1. CaBe2Ge2-type ThCo$_{2}$P$_{2}$, $\mathrm{Sb_{P}}$ defect (4-fold site), substituted fraction x = 1/12: DFT (PBEsol) substitution energy E$_{sub}$ 2.6 eV
2. ZrNbSe$_{2}$Te$_{2}$ in P2/m, $\mathrm{Cl_{Te}}$ defect, substituted fraction x = 1/8: r²SCAN+D3(BJ)+SOC (remark: doubtful: it includes the strain energy of another functional's geometry) substitution energy E$_{sub}$ -1.5 eV